Computed values

[r²SCAN] β-CeZnPO, evaluated at temperature T = 300 K: phononic part of the thermal conductivity = 7.6 W/mK, κ_L (isotopically pure) = 7.7 W/mK, lattice thermal conductivity at a grain size of 100 nm = 4.1 W/mK, phonon thermal diffusivity = 3.6 mm²/s, isochoric heat capacity Cv = 2.08 MJ/(m³ K), mode-heat-capacity-weighted average anharmonic linewidth as a percentage of frequency = 2.5